Q: What does r2SCAN+rVV10 give for RbAmPS4 (P21/m)?
A: The DOS effective mass m_d* of the conduction band is 0.56 mₑ, the N_c at 300 K is 1.1e+19 cm⁻³, the separation between the lowest conduction band and the next one of the same spin is 0.41 eV, the opposite-spin CB edge relative to the overall CB minimum is 0.03 eV, the hole effective mass is 5.0 mₑ and the m*_DOS,h is 5.0 mₑ.

Q: What does r2SCAN+U give for SmErCr2O8 (F222)?
A: The DOS effective mass m_d* of the conduction band is 5.5 mₑ, the N_c at 300 K is 3.3e+20 cm⁻³, the separation between the lowest conduction band and the next one of the same spin is 0.21 eV, the opposite-spin CB edge relative to the overall CB minimum is 0.65 eV, the hole effective mass is 5.7 mₑ and the m*_DOS,h is 5.8 mₑ.

Q: What does r2SCAN+rVV10 give for RbAtBr4 (C2/c)?
A: The DOS effective mass m_d* of the conduction band is 5.5 mₑ, the N_c at 300 K is 3.2e+20 cm⁻³, the spacing of the two lowest CBs is 0.01 eV, the hole effective mass is 2.7 mₑ, the m*_DOS,h is 6.3 mₑ and the valence-band effective DOS at 300 K is 4e+20 cm⁻³.

Q: What does r²SCAN give for Sr3Zr2O7 (I4/mmm)?
A: The DOS effective mass m_d* of the conduction band is 1.1 mₑ, the N_c at 300 K is 2.9e+19 cm⁻³, the spacing of the two lowest CBs is 0.15 eV, the hole effective mass is 1.9 mₑ, the m*_DOS,h is 3.0 mₑ and the valence-band effective DOS at 300 K is 1.3e+20 cm⁻³.

Task: estimate the r2SCAN+U result for ZnFe3(P2O7)2 (P21/c).
Answer: DOS effective mass m_d* of the conduction band 0.41 mₑ, N_c at 300 K 6.7e+18 cm⁻³, separation between the lowest conduction band and the next one of the same spin 0.12 eV, opposite-spin CB edge relative to the overall CB minimum 0.05 eV, m*_DOS,h 19 mₑ and valence-band effective DOS at 300 K 2.1e+21 cm⁻³

Task: estimate the r2SCAN+rVV10 result for C10H13N3O7 (P21).
Answer: DOS effective mass m_d* of the conduction band 11 mₑ, N_c at 300 K 8.6e+20 cm⁻³, spacing of the two lowest CBs 0.00 eV, hole effective mass 14 mₑ, m*_DOS,h 8.4 mₑ and valence-band effective DOS at 300 K 6.1e+20 cm⁻³

Task: estimate the r2SCAN+rVV10 result for FrGdZnS3 (Cmcm).
Answer: DOS effective mass m_d* of the conduction band 2.1 mₑ, N_c at 300 K 7.9e+19 cm⁻³, separation between the lowest conduction band and the next one of the same spin 0.02 eV, hole effective mass 1.2 mₑ, m*_DOS,h 2.1 mₑ and valence-band effective DOS at 300 K 7.6e+19 cm⁻³

Task: estimate the r2SCAN+rVV10 result for CsLi2BrCl2 (Cmcm).
Answer: DOS effective mass m_d* of the conduction band 0.42 mₑ, N_c at 300 K 6.9e+18 cm⁻³, spacing of the two lowest CBs 0.59 eV, hole effective mass 2.4 mₑ, m*_DOS,h 3.2 mₑ and valence-band effective DOS at 300 K 1.4e+20 cm⁻³